Simulation summary

GaSe [No. 216]
functional: PET-MAD-S 1.6 (machine-learned potential)
remark: doubtful: it includes the strain energy of another functional's geometry
formation energy from the elements: -0.19 eV/atom
measured: GaSe (phase not stated): formation enthalpy = -38 kcal/mol (298 K)

Al$_{2}$Ni [No. 139], +1% (001) biaxial strain, out-of-plane dimension fixed
functional: DFT-r2SCAN
N(E) within ~0.2 eV of E$_{F}$: 0.257 states/eV per atom
⟨v$_{F}$⟩: 8.055 10⁵ m/s

Bi$_{3}$Mg$_{2}$Ba$_{3}$ [No. 115]
functional: SCAN
remark: doubtful: the average over energy may be far from the value at the Fermi level itself, and can even change the other way
N(E) within ~0.2 eV of E$_{F}$: 0.364 states/eV per atom

Ni$_{7}$CoSi$_{3}$Ge [No. 6], uniaxial [001] strain of +1.2%
functional: PET-OMat-S (machine-learned potential)
volume per atom: 11.2 Å³ per atom

HgK$_{2}$As [No. 194]
functional: DFT (LDA)
formation energy from the elements: -0.29 eV/atom

TiZrHfN$_{3}$ [No. 156], (0001) biaxial strain, ε = -0.75%
functional: DFT-PBE
N(E) within ~0.2 eV of E$_{F}$: 0.354 states/eV per atom
strain energy: 1.820 meV/atom
avg. in-plane stress (+ = tension): -3.380 GPa

CdI2-type TiTe$_{2}$, P = 4 GPa
functional: PBE+D3(BJ)
volumetric change: -7.238 %

NiPtSi$_{2}$ [No. 31], uniaxial [010] strain of +1.5%
functional: DFT-PBE
maximum distance from Ni to its first-shell neighbors: 2.854 Å
mean transverse normal strain: -0.537 %

PdCo$_{2}$ [No. 164], (0001) biaxial strain, ε = -1.5%
functional: DFT (LDA)
strain perpendicular to the (0001) plane: 1.015 %

ZrBa$_{2}$Te$_{4}$ [No. 139], (001) biaxial strain, ε = -1.6%
functional: DFT-PBEsol
a: 5.416 Å
unit cell dimension c: 17.48 Å
ρ$_{calc}$: 5.676 g/cc
average nearest-neighbor distance: 2.957 Å
d$_{min}$(Zr–first shell): 2.708 Å
maximum distance from Zr to its first-shell neighbors: 2.926 Å

ordered Mg$_{0.5}$Zn$_{0.5}$O [No. 160]
functional: DFT-r2SCAN
remark: doubtful
reciprocal of the direction-averaged inverse hole effective mass: 0.822 m_0

ordered In$_{0.25}$Ga$_{0.75}$Sb [No. 160]
functional: DFT-r2SCAN
remark: without LO-TO splitting
highest phonon wavenumber at q = 0 (without LO–TO splitting): 219 cm⁻¹

PbSi5N8 [R-3m], +1.5% biaxial strain in the (0001) plane
functional: GFN1-xTB (tight binding)
theoretical electronic band gap: 1.46 eV

Na3PS2Se2 [Fmm2]
functional: PET-OMAD-S (machine-learned potential)
volume per atom: 22.4 Å³ per atom

LaFeO3 [Imma]
functional: DFT-PBE
remark: doubtful: it includes the strain energy of another functional's geometry
total energy with respect to the Pm-3m structure: -18.26 meV/atom

WMoSe4 [Pmma], +3% biaxial strain in the (100) plane, other dimensions held
functional: PBE+D3(BJ)
remark: without LO-TO splitting
highest phonon wavenumber at q = 0 (without LO–TO splitting): 328 cm⁻¹

Sc4GeAlC2 [P-6m2], +3% uniaxial strain along [0001]
functional: DFT-PBE
N(E) within ~0.2 eV of E$_{F}$: 0.451 states/eV per atom
strain energy: 8.423 meV/atom
σ$_{uniaxial}$ (tensile > 0): 5.175 GPa

ordered Sc$_{0.5}$Al$_{0.5}$N [No. 156]
functional: DFT-PBE
low-frequency dielectric constant: 11.9

Cd$_{3}$AgPt$_{3}$Co [No. 99], using the CoAu$_{3}$AgCd$_{3}$ cell parameters
functional: WC
net spin moment: 0.23 μB per atom

Li5NiF8 [C2/m]
functional: DFT-r2SCAN
net spin moment: 0.21 μB per atom

Ga4PN3 [P-43m]
functional: GFN1-xTB (tight binding)
G$_{Hill}$: 44.58 GPa
Young's modulus (Voigt–Reuss–Hill average): 113.9 GPa
c$_{11}$: 127.5 GPa
c$_{12}$: 63.85 GPa
c$_{44}$: 55.89 GPa
Poisson's ratio ν$_{H}$ in the Hill approximation: 0.277

MnS [No. 119]
functional: DFT-HSE06
maximum local spin moment: 4.205 Bohr magnetons
measured: MnS (α, Fm-3m): ordered moment = 5 μB (for Mn, low temperature, neutron diffraction)

MoZrN$_{2}$ [No. 166]
functional: DFT-PBE
N(E) within ~0.2 eV of E$_{F}$: 0.532 states/eV per atom
⟨v$_{F}$⟩: 4.809 10⁵ m/s

BiCdK [No. 129], using the KMgBi cell parameters
functional: DFT-PBEsol
min. optical phonon freq. at Γ (imag. as negative): 26.51 cm⁻¹

CoAg [P-6m2], -1.2% uniaxial strain along [11-20]
functional: DFT (LDA)
net spin moment: 0.80 μB per atom

Au$_{7}$LiO$_{4}$ [No. 12]
functional: DFT-PBE
reciprocal of the direction-averaged inverse hole effective mass: 0.325 m_0

InI, two-dimensional crystal, uniaxial strain ε$_{yy}$ = +0.5%, y in-plane and ⊥ shortest lattice vector
functional: DFT (LDA)
effective mass of electrons: 0.20 m_0

Zn2SiO4 [I-42d], +1.2% uniaxial strain along [001]
functional: MACE-MPA-0 (machine-learned potential)
strain energy: 0.443 meV/atom
σ$_{uniaxial}$ (tensile > 0): 1.000 GPa

ordered Sn$_{0.25}$Si$_{0.75}$C [No. 38], +1.6% strain along the [100] axis, no transverse cell relaxation
functional: SevenNet-l3i5 (machine-learned potential)
remark: without LO-TO splitting
highest phonon wavenumber at q = 0 (without LO–TO splitting): 794 cm⁻¹

Ni$_{4}$ZnO$_{7}$ [No. 15]
functional: PBE+U
maximum local spin moment: 2.010 Bohr magnetons

GaTlZnO$_{4}$ [No. 160], (10-10) biaxial strain, ε = +0.75%
functional: PET-MAD-S 1.6+D3(BJ) (machine-learned potential)
strain energy: 0.903 meV/atom
avg. in-plane stress (+ = tension): 1.573 GPa

ordered Cd$_{0.25}$Hg$_{0.75}$Cl$_{2}$ [No. 111]
functional: PBEsol+D3(BJ)
reciprocal of the direction-averaged inverse hole effective mass: 0.884 m_0